Simulation summary

Within hybrid DFT (HSE06), the Hf_Ge–H_i center in alpha-quartz GeO2 (charge 0, spin 1/2, about C1 symmetry, nucleus: O with 1 Ge at 1.72 Å and 1 Hf at 1.93 Å, 3.38 Å from the atom with the most spin) (remark: this charge is never the stable one) is found to have a smallest-magnitude principal value of the ¹⁷O hyperfine tensor of -18.9 MHz, a ¹⁷O principal hyperfine coupling constant (middle by magnitude) of -19.3 MHz, a largest-magnitude principal value of the ¹⁷O hyperfine tensor of -22.9 MHz and a core-polarization contribution to the ¹⁷O isotropic hyperfine coupling constant of 0.45 MHz.

Within r2SCAN molecular dynamics, the recoil ejection of Mo from the surface of clean Mo(110) surface after addition of 14.3 H/nm² (θ = 0° kick along the outward normal to Mo, 8.582 eV, anchored by 10 Mo-Mo and 3 Mo-H bonds, 1.08 Å below the highest atom, 0.84 nm² cell, 0 K, single trajectory) is found to have a kinetic energy of the molybdenum atom's motion normal to the surface at 13.97 fs into the trajectory of 7.32 eV, a kinetic energy of the molybdenum atom's motion normal to the surface at 27.17 fs into the trajectory of 6.13 eV, a kinetic energy of the molybdenum atom's motion normal to the surface at 42.57 fs into the trajectory of 4.90 eV, a kinetic energy of the molybdenum atom's motion normal to the surface at 57.97 fs into the trajectory of 3.77 eV, a kinetic energy of the molybdenum atom's motion normal to the surface at 77.77 fs into the trajectory of 2.54 eV and a kinetic energy of the molybdenum atom's motion normal to the surface at 104.17 fs into the trajectory of 1.53 eV.

An O atom (bonded to 1 In, 1 Ga and 1 Zn; 3.19 Å from the defect) at an O vacancy holding one H (charge +1; as H on metal; the missing O was bonded to 1 In and 2 Zn; nearest metals Zn at 1.9 Å, Zn at 2.0 Å, In at 2.1 Å, In at 3.3 Å and Ga at 3.4 Å) in amorphous In-Ga-Zn-O (In:Ga:Zn = 3:1:2) was studied in DFT (r2SCAN) (remark: not checked against measurements; a learned potential made the glass; without the cell's charged background, about 0.2 eV higher per unit of positive charge; with the core hole its sign may differ), where its ΔEB(O 1s, initial state) with respect to the pristine-film O average equals -0.05 eV and its initial-state chemical shift of the O 1s XPS binding energy from the same atom's defect-free value equals 0.18 eV.

gaseous IrOF2 (name: difluorooxoiridium) was studied in binary-encounter-Bethe (BEB) theory on G0W0 levels//ωB97X-D3(BJ) (remark: not checked against measurements), where its total ionisation cross section σ_ion for 12 eV electrons equals 0.185 Å², its total ionisation cross section σ_ion for 15 eV electrons equals 0.721 Å², its total ionisation cross section σ_ion for 20 eV electrons equals 2.31 Å², its total ionisation cross section σ_ion for 30 eV electrons equals 5.08 Å², its total ionisation cross section σ_ion for 50 eV electrons equals 7.77 Å² and its total ionisation cross section σ_ion for 70 eV electrons equals 8.76 Å².